DFT results

| formula | space group | system | functional | density of states within about 0.4 eV of the Fermi level [states/eV per atom] |
|---|---|---|---|---|
| D022 NbAl3 | I4/mmm | Sb_{Al} defect (site 1 of 2), 1 out of 27 | r2SCAN meta-GGA | 0.227 |